Calculated properties

- Na2LiAlH6 (Fm-3m): r²SCAN number of 3p electrons per aluminum atom in filled states 2.2, centroid of the occupied Al 3p PDOS (E_VBM = 0) -3.53 eV, number of 1s electrons per hydrogen atom in filled states 1.4, centroid of the occupied H 1s PDOS (E_VBM = 0) -2.78 eV
- RuZn3 (I4/mmm): r²SCAN mean Bader charge on ruthenium atoms -0.52 e, mean Bader charge on zinc atoms 0.17 e